| crystal | symmetry | method | result |
|---|---|---|---|
| Cs₃LaNd₂Se₆ | C2/m, #12 | r2SCAN+rVV10 shifted to the HSE06 gap | refractive index at long wavelengths 2.27; electronic permittivity 5.14; refractive index at 589 nm 2.42; birefringence at long wavelengths 0.090; birefringence at 589 nm 0.126; Abbe number 9.8 |
| Cl₆HfPb | P3̄1c, #163 | r2SCAN+rVV10 | field gradient Vzz (Pb) 7.81 ×10²¹ V/m²; field gradient's asymmetry (Pb) 0.00; field gradient Vzz (Hf) 0.24 ×10²¹ V/m²; field gradient's asymmetry (Hf) 0.00; quadrupole coupling size (Hf) 19.9 MHz; highest NQR line (Hf) 4.26 MHz |
| BaMg4Au2 | P42/mnm | DFT-r2SCAN | mean Bader charge (Ba) 1.23 e; mean Bader charge (Mg) 1.21 e; mean Bader charge (Au) -3.03 e |
| Ca₂Cu₄Mg₃ | C2/m, #12 | DFT-r2SCAN | states at the Fermi level per eV per atom of its element (Ca 3d) 0.47; states at the Fermi level per eV per atom of its element (Cu 3d) 0.057 |